Simulation summary

zircon-type HfSiO$_4$, titanium on the hafnium site adjacent to a missing oxygen atom, ground-state structure at each charge state q / DD-r2SCAN (remark: not checked against measurements) / transition level ε(0/+1) measured from the VBM: 4.73 eV / dε(+1/0)/dP, referenced to the VBM: -60 meV/GPa / shift per unit pressure of the (+1/0) trap depth measured from the conduction band edge, E$_C$ − E$_T$: 84 meV/GPa
(Li, Zr)-codoped w-GaN with Li on 12.5% and Zr on 25% of cation sites, zero pressure, single Ga$_{30}$Zr$_{12}$Li$_6$N$_{48}$ SQS realization, lowest switching path found with all atoms free to move independently, 48 f.u. / PBEsol (remark: not checked against measurements) / ferroelectric switching barrier: 60.9 meV per formula unit
initially clean Rh(111) after adsorption of 16.1 Cl atoms per nm², removal of one surface atom as RhCl3(g), periodic surface cell, 0.75 nm² in area / RPBE//r2SCAN+rVV10 (remark: not checked against measurements; a rebuilt layer, which a real surface needn't reach; an upper bound; r2SCAN+rVV10's magnetism here may be an artefact) / lowest removal energy found among the sites, with any ligands supplied by the surface: 1.34 eV
abstraction Zn(CH$_3$)$_2$(g) + O(g) → Zn(CH$_2$)(CH$_3$)(g) + OH(g) / transition-state theory with Eckart tunneling on CCSD(T)//ωB97X-D3(BJ) (remark: this method's rates of abstraction were about tenfold off measurements; in ωB97M-V at 300 °C it's limited by collisions, so only an upper bound; overstated, as the saddle lies below the reactants; the pair may be trapped as a complex; its basis overbinds saddles with such heavy atoms, so the barrier is probably too low) / decadic logarithm of the reaction rate constant in cm³ per molecule per second at 100 °C in the high-pressure limit: -9.2 / decadic logarithm of the reaction rate constant in cm³ per molecule per second at 200 °C in the high-pressure limit: -9.2 / decadic logarithm of the reaction rate constant in cm³ per molecule per second at 300 °C in the high-pressure limit: -9.1 / decadic logarithm of the reaction rate constant in cm³ per molecule per second at 400 °C in the high-pressure limit: -9.1
Si$_4$O$_5$N$_2$ glass, reaction Si-O + H2 → Si-H + H-O of one molecule with one Si-O bond, attack at the Si of one SiO2N2 unit, 1.65 Å bond taken as typical, leaving O shared by 2 Si with a bridging angle of 139° / PBE0-D3(BJ) on r2SCAN+rVV10 geometries (remark: the same calculation in r2SCAN+rVV10 missed its lab check on reaction energies; a learned potential made the glass) / ΔE$_{rxn}$ (vs. free molecule + empty glass, negative = favourable): 1.88 eV
amorphous SiO2 with 4.1 OH per nm², band of the Si-O stretch of OH bonded to Si (one mode per cell) at the reacting site after the step O-H* + (O)2Hf(NEtMe)2* → (O)3Hf(NEtMe)* + HNEtMe (earlier: Hf(NEtMe)4 binds at O-H and loses NEtMe as HNEtMe, then the grafted group loses NEtMe as HNEtMe to another O-H), 1.5 nm² cell / PBEsol (remark: not checked against measurements; one small patch, and a learned potential made the glass; the product may have lower forms; rough, from few k-points) / in-plane infrared intensity I$_x$ + I$_y$ per cell: 89 km/mol
a C dangling bond (backed by three Si, a C adatom over a second-layer C) with B in place of the C near the interface of SiO2 on the polar faces of 4H-SiC, 0.4 Å into the amorphous SiO2 from interface 1, the Si face, (0001), of 4H-SiC against SiO2 / HSE06 (remark: one site in one model; not checked against measurements) / passivation reaction energy (negative if exothermic) exchanging atoms with α-rhombohedral B and graphite (Fermi level at mid-gap of 4H-SiC): -1.08 eV
interstitial nitrogen impurity just beneath the (10-11) face of ruthenium, N areal density 1.5 nm⁻², energetically preferred site in the top 2.15 Å of the solid / rev-vdW-DF2 (remark: this method missed its lab check on pure metals) / incorporation energy of N with μ_N = E(NH$_3$) − 3/2 E(H$_2$) (gas-phase molecules, negative when exothermic): 1.75 eV / energy with respect to surface-adsorbed N: 2.10 eV
Al$_2$O$_3$ on InGaZnO$_4$ (both amorphous), added F atom (bonded to 3 Al at 1.92 to 2.08 Å; 1.3 Å into the amorphous Al2O3 from the interface) at W on Ga's site with added F (charge +2; at the interface) in a stack / r2SCAN ΔSCF on HSE06 geometries (remark: atoms' shifts narrowly missed their lab check; one small model of the interface; includes a wider rearrangement of the stack; atoms move off their sites) / core-level F 1s binding energy (on a scale that puts the mean O 1s line of the amorphous Al2O3 at 531 eV, calibrated to one measured line of each element): 686.72 eV
diamond-cubic Ge (Fd-3m), Au on Ge's site, at the measured lattice, charge -2, spin 1/2, about Cs symmetry, nucleus: Au with 4 Ge at 2.42 to 2.45 Å, part of the defect, 2.45 Å from the atom with the most spin / PBEsol on HSE06 geometries (remark: not a gapped ground state in this method; sensitive to the k-mesh) / Voronoi spin population of the atom: 0.105 electrons
CoCl$_2$(10-14) plus one CoCl$_2$ unit, reaction Co(PEt3)* + PEt3(g) → Co(PEt3)2* at the added Co atom (originally bonded to 4 Cl), periodic surface cell, 1.49 nm² in area / HSE06-D3(BJ)//r2SCAN+rVV10 (remark: not checked against measurements; another spin state is close in energy) / energy of reaction for ligand uptake: -1.34 eV
MgSiO$_3$ glass, one Ne atom, at one cell's bottleneck, in a ring of 3 Mg, 3 Si and 6 O atoms, centred 1.63 Å from the nearest atom of the undisturbed glass, closest contact Ne to O 2.33 Å, at the transition state / r2SCAN+rVV10 (remark: a learned potential made the glass; bonds of the glass change) / Ne Bader charge: -0.05 e / maximum atomic displacement of the glass: 1.47 angstrom / energy cost of deforming the glass: 1.25 eV
solid Cu(thd)2, molecular crystal, SG P21/c, 2 f.u./primitive cell / rev-vdW-DF2 (remark: this method missed its lab check on differences between like compounds; melting and decomposition are ignored; this method overstates metal-organics' vapor pressures, on average over tenfold; a very soft mode may overstate the entropy and pressure; this functional's sublimation energies depend on the pseudopotentials) / log₁₀[p$_{vap}$(125 °C)/Pa]: -0.1 / log₁₀[p$_{vap}$(175 °C)/Pa]: 2.0
Al$_3$Pt$_2$ (P-3m1), freestanding 1.06-nm-thick (01-12)-oriented thin film, number of atomic layers N = 15 / r2SCAN / relaxed d_1,2 (top layer = 1): 0.004 angstrom / relaxed d_2,3 (top layer = 1): 0.326 angstrom / relaxed d_3,4 (top layer = 1): 1.733 angstrom
amorphous In-Zn oxide (In:Zn = 1:2), O atom (bonded to 1 In and 3 Zn; 3.56 Å from the defect) at interstitial H (charge -1; as a hydroxyl; nearest metals Zn at 2.5 Å, Zn at 2.7 Å, In at 2.8 Å, Zn at 2.8 Å and In at 3.1 Å) / r2SCAN (remark: not checked against measurements; a learned potential made the glass; it may ionize in a larger cell; metals trap two of the electrons, and in HSE06 such forms are almost never as stable as charge +1; includes a lasting rearrangement of the glass; without the cell's charged background, about 0.2 eV higher per unit of positive charge; with the core hole its sign may differ) / initial-state ΔBE(O 1s) vs. the O mean in the defect-free film: 0.03 eV / initial-state O 1s core-level shift (CLS) from the same atom's binding energy in the pristine structure: 0.08 eV
gaseous Fe(dmbd), name: (2,3-dimethylbutadiene)iron / G0W0@ωB97X-D3(BJ)//ωB97X-D3(BJ) (remark: not checked against measurements) / electron binding energy of occupied level 25, numbered downward from the highest with degenerate levels taken together: 15.8 eV / electron binding energy of occupied level 26, numbered downward from the highest with degenerate levels taken together: 16.3 eV / electron binding energy of occupied level 27, numbered downward from the highest with degenerate levels taken together: 19.7 eV / electron binding energy of occupied level 28, numbered downward from the highest with degenerate levels taken together: 21.3 eV / electron binding energy of occupied level 29, numbered downward from the highest with degenerate levels taken together: 22.4 eV / electron binding energy of occupied level 30, numbered downward from the highest with degenerate levels taken together: 23.4 eV
polar orthorhombic HfO$_2$ (Pca2$_1$), nitrogen on the oxygen site adjacent to a missing oxygen atom, q = +3, 3-coordinate O site, point group C1 / RPBE at r2SCAN's lattice / N–O bond length at the defect: 1.530 angstrom
interstitial O near the SiO$_2$/Si$_{0.5}$Ge$_{0.5}$(001) interface, with the Si$_{0.5}$Ge$_{0.5}$ strained to Si, d = 0.3 Å from interface 1 into a-SiO$_2$, bonding: 2 Si (q = 0), 2 Si (q = -2) / r2SCAN (remark: one site in one model; its rebonding leaves an atom further out short of a bond; the same calculation in HSE06 missed its lab check) / effective Hubbard correlation energy U of the defect at charge 0: 5.12 eV / effective Hubbard correlation energy U of the defect at charge -1: -2.51 eV
amorphous mixed oxide of indium, gallium and zinc in the atomic proportions 2:1:2, Ga atom (bonded to 5 O at 1.82 to 2.20 Å), non-defective cell, melt-quench realization 7 / HSE06 on r2SCAN geometries (remark: such values missed their lab check; a learned potential made the glass; the sign means little, as η is near 1) / C_Q (e²qQ/h) of ⁷¹Ga: -15.0 MHz
rutile TiO2 with 1 Ga for Ti and 1 Cl for O in 16 formula units, lowest arrangement found, stress-free, space group Cm, the ideal rutile cell's axes a ≤ b / LDA (remark: not checked against measurements; the rutile cell can't hold a distortion that may lower it; the cell is polar, so this may be a frozen ferroelectric's response; undoped rutile TiO2 comes out much too soft; includes local shifts around the defects) / ionic polarization P$_{ion}$ (nominal charges): 15.4 μC/cm²
the aqueous oxidation of the Si-H bond of Si(OSiH3)2(SiH3)-H (a cluster model of silicon's native oxide) by H2SO5, 3 further explicit waters, etchant at 1 mol/L, its parts already together, multistep oxidation / r2SCAN-D4/SMD//B3LYP-D4 (remark: this method missed its lab check) / maximum Gibbs energy rise from the reactants or any minimum to a later transition state at 25 °C: 83.0 kJ mol⁻¹ / log10(k$_{Eyring}$/s⁻¹) per bond at 25 °C with 1 mol/L pre-associated etchant: -1.8
β-Si$_3$N$_4$(0001) surface with 6.0 NH$_2$/nm² and 6.0 NH/nm², reaction Ta-N-H* + Ti(NMe2)4 → Ta-N-Ti(NMe2)3* + HNMe2 (next cycle's ligand exchange; following N-H* + TaCl5 → N-TaCl4* + HCl and then N-TaCl4* + NH3 → N-TaCl3(NH2)* + HCl and then N-TaCl3(NH2)* + NH3 → N-TaCl2(NH2)2* + HCl and then N-TaCl2(NH2)2* + NH3 → N-TaCl(NH2)3* + HCl and then N-TaCl(NH2)3* + NH3 → N-Ta(NH2)4* + HCl; the grafted Ta is bonded to one NH of the surface), simulation box cross-sectional area: 1.50 nm2 / r2SCAN+rVV10 (remark: not checked against measurements; other bonds change too) / energy of reaction ΔE$_r$ (reactants and products both separated): -0.38 eV / net energy change for adsorption plus surface reaction, starting from separated reactants and excluding product desorption: -1.14 eV / energy of desorption of the volatile reaction product: 0.76 eV
dissociation of adsorbed cyclo[CH(SiH)CHCHCHCH] into adsorbed cyclo[CH(Si)CHCHCHCH] and adsorbed H on the Si-terminated (210) surface of HfSi (cell axes ordered b < c < a) / rev-vdW-DF2 (remark: not checked against measurements) / reaction energy relative to isolated adsorbed species, without coadsorbate interactions: 0.33 eV
beta-Ga$_2$O$_3$, beryllium on the gallium site adjacent to carbon on the oxygen site, q = +3, sites: Ga (6 O at 1.94–2.07 Å) and O (4 Ga at 1.87–2.07 Å) / r2SCAN / average Bader charge of 2 O atoms 1.9 Å from the defect center: -1.26 e / average Bader charge of 2 O atoms 2.0 Å from the defect center: -1.41 e / Bader partial charge q on one oxygen atom lying 2.4 Å from the defect center: -1.41 e / net Bader charge of one gallium atom located 2.9 Å from the center of the defect, for the lower-valued of 2 kinds of site there: 1.74 e / mean Bader charge on the 2 Ga atoms in the higher-valued of 2 groups at 2.9 Å from the defect centre: 1.95 e / Bader partial charge q on one oxygen atom lying 3.1 Å from the defect center: -1.28 e